compound, symmetry, theory, result
titanium vanadium selenide TiV2Se4, Fdd2, r2SCAN shifted to the HSE06 gap, calculated absorption edge offset above E_g 0.22 eV; photon energy at which the direct absorption coefficient reaches 10 μm⁻¹ 1.47 eV; absorption coefficient at 589 nm from direct transitions 44 per μm; theoretical maximum power conversion efficiency of a 0.5 μm thick solar cell from direct absorption 26.6 %
cesium strontium manganese bromide Cs2SrMnBr6, P-3m1, r2SCAN+U+rVV10, shortest Mn–Br distance 2.72 angstrom; shortest Sr–Br distance 2.99 angstrom; shortest Cs–Br distance 3.76 angstrom
Pd5Ga2Al intermetallic, Pbam, DFT (r2SCAN), reflectivity at 450 nm 52 %; reflectivity at 550 nm 58 %; reflectivity at 633 nm 62 %; reflectivity at 650 nm 63 %
In2Zr4CO, P-3m1, DFT (r2SCAN), "mean ε2 over 800–2500 nm (interband only, no Drude term) 38"